{"formula": "Ca2Ag3Au3Ga4", "sg": "Imm2", "xc": "PET-MAD-S 1.6 (machine-learned potential)", "atomic volume [A^3/atom]": 19.5}
{"formula": "AuMgCu₂", "sg": "P4/mmm, No. 123", "case": "in the AuAgCu₂ lattice", "xc": "vdW-DF-cx", "DOS within ~0.2 eV of EF [states/eV per atom]": 0.319, "average Fermi velocity [10⁵ m/s]": 9.456}
{"formula": "Al4PAs3", "sg": "P3m1", "xc": "DFT-HSE06", "remark": "doubtful: it includes the strain energy of another functional's geometry", "heat of formation [eV per atom]": -0.65}
{"formula": "Ti2CoSi", "sg": "F-43m", "xc": "WC", "total magnetic moment per atom [μB per atom]": 0.73}
{"formula": "Ca₂Pd₃In", "sg": "R3̄m, No. 166", "xc": "DFT-r2SCAN", "atomic volume [A^3/atom]": 20.3}
{"formula": "Al₃PAs₂", "sg": "Imm2, No. 44", "xc": "DFT-r2SCAN", "atomic volume [A^3/atom]": 22.0}
{"formula": "Nb₃Pt₄", "sg": "I4/mmm, No. 139", "xc": "MACE-MPA-0 (machine-learned potential)", "bulk modulus [GPa]": 197}
{"formula": "GaAl₅As₆", "sg": "Pmm2, No. 25", "xc": "PET-OMAD-S (machine-learned potential)", "atomic volume [A^3/atom]": 22.9}